Calculated properties

CaPbSO6 (P312)
functional: LDA
V/N: 11.9 A^3/atom

K2YBiS4 (P2/m), +0.75% uniaxial strain along [100]
functional: HSE06
V/N: 26.7 A^3/atom

YSc₂InN₄ (P4/mmm), -1% equibiaxial strain in (001)
functional: LDA
V/N: 12.0 A^3/atom

NbPtGa (F-43m)
functional: PET-OMAD-S (machine-learned potential)
V/N: 18.0 A^3/atom

InPSSe₃ (P1)
functional: PET-OMAD-S+D3(BJ) (machine-learned potential)
V/N: 24.3 A^3/atom

Ge2Si3C2 (R3m)
functional: r²SCAN
V/N: 15.0 A^3/atom

K2Na2TiTe4 (C222), +2% biaxial strain in the (100) plane
functional: r²SCAN
V/N: 42.1 A^3/atom

barium oxide (P6₃mc)
functional: PBEsol
V/N: 23.6 A^3/atom

BaMnSO (P2₁/m)
functional: PBEsol
remark: doubtful: it relaxed to a cell whose proportions differ from the given one's by over 8%
V/N: 19.0 A^3/atom

Ba₂CaAu (P4/mmm)
functional: PBEsol
V/N: 39.7 A^3/atom

Mg₂HfZrN₄ (P2/m), +3.6% equibiaxial strain in (010)
functional: PET-OMat-S (machine-learned potential)
V/N: 12.2 A^3/atom

HfFeIrGa (F4̄3m)
functional: HISS
V/N: 14.5 A^3/atom

ordered Ge₀.₇₅Si₀.₂₅ (P3m1), +2% equibiaxial strain in (0001)
functional: PET-OMat-S (machine-learned potential)
V/N: 23.7 A^3/atom

TaWS2Se2 (P3m1), +1% biaxial strain in the (0001) plane
functional: HSE06+D3(BJ)
V/N: 18.9 A^3/atom

TiWGe₂Si₂ (C2)
functional: MACE-MPA-0 (machine-learned potential)
V/N: 14.6 A^3/atom

Ag₂SnSTe₂ (Cmc2₁)
functional: optPBE-vdW
V/N: 31.4 A^3/atom